{"compound": "interstitial H in amorphous Ga2O3", "system": "180-atom sample no. 1", "method": "HSE06 (relaxed in HSE06) + transition-state theory with r²SCAN prefactors", "remark": "a learned potential made the glass; the activation energy is too high, to judge by measurements", "lg(D / cm² s⁻¹) at 100 °C for q = +1": -19.9, "lg(D / cm² s⁻¹) at 200 °C for q = +1": -15.7, "lg(D / cm² s⁻¹) at 300 °C for q = +1": -13.0, "lg(D / cm² s⁻¹) at 400 °C for q = +1": -11.1}
{"compound": "an interstitial O2 molecule in amorphous In-Ga-Zn oxide (In:Ga:Zn = 2:3:1)", "system": "mean over sites beside voids", "method": "hybrid DFT (HSE06)", "remark": "a learned potential made the glass; not checked against measurements, and a related check on crystals missed", "(0/2−) defect level below the bottom of the conduction band [eV]": 0.67, "(0/−) defect level below the bottom of the conduction band [eV]": 0.60, "(−/2−) defect level below the bottom of the conduction band [eV]": 0.72}
{"compound": "a-SiO2 with a surface OH coverage of 4.1 per nm²", "system": "reaction [C4H10O3P]* + Ru(chd)(CO)3 → [C4H10O3P]Ru(chd)(CO)2* + CO (Ru(chd)(CO)3 = tricarbonyl(1,3-cyclohexadiene)ruthenium) at a full inhibitor layer of butylphosphonic acid (bound by BuPO3H2 + OH* → PC4H10O3* + H2O; 3.4 per nm²), less one molecule per cell,, supercell area 1.45 nm², p_gas = 10 Pa", "method": "transition-state theory on HSE06-D3(BJ)//r²SCAN+rVV10", "remark": "not checked against measurements; one patch of a glass that a learned potential made; the slab has a lower form; with estimated vibrations", "−k_B d ln k_des/d(1/T) of the gaseous product at 250 °C [eV]": 0.18, "log10[k_des(product) (s⁻¹)] at 250 °C": 11.7}
{"compound": "a-InGaZnO4 (cooling rate 3 K/ps)", "system": "O atom (bonded to 1 In and 2 Ga; 3.27 Å from the defect) at interstitial H (charge +1; as a hydroxyl; nearest metals Zn at 2.3 Å, In at 2.7 Å, In at 2.7 Å, In at 2.8 Å and Zn at 3.0 Å)", "method": "DFT (r2SCAN)", "remark": "such values missed their lab check; a learned potential made the glass", "nuclear quadrupole coupling constant C_Q of ¹⁷O [MHz]": 4.83, "EFG asymmetry parameter η": 0.64}
{"compound": "calcium and molybdenum co-doped HfO2, monoclinic P21/c polymorph, 6.25% and 6.25% of cation sites respectively", "system": "fully relaxed, single Hf28Ca2Mo2O64 SQS", "method": "hybrid DFT (HSE06)", "average clamped static dielectric constant": 19.4, "lowest principal low-frequency permittivity at constant strain, electronic plus ionic": 15.5, "intermediate principal value of the clamped static dielectric tensor": 20.3, "highest principal static k value at fixed strain": 22.3}
{"compound": "the reaction cyclo[CH(O)CHCHCHCHCH]* + O* → cyclo[CCHCH(O)CHCHCH]* + OH* on Ru(10-15)", "method": "r²SCAN+rVV10//rev-vdW-DF2", "remark": "not checked against measurements", "reaction energy E_rxn, non-interacting separate adsorbates [eV]": 0.37}
{"compound": "Si(110) surface covered with adsorbed hydrogen", "system": "reaction SiCl2(g) + H* → SiHCl2* (insertion in a surface bond) at a surface Si atom, 1.25 nm² slab cell", "method": "transition-state theory on ωB97M-V//r²SCAN+rVV10", "remark": "not checked against measurements", "log10 of the rate constant in s⁻¹ from the adsorbed state at 800 °C": 8.5, "log10 of the rate constant in s⁻¹ from the adsorbed state at 1000 °C": 9.1}
{"compound": "zinc-blende BAs", "system": "boron-site ruthenium (Ru_B), in the q = +1 charge state", "method": "DFT (r2SCAN)", "off-centre shift of ruthenium relative to the lattice site [Å]": 0.00}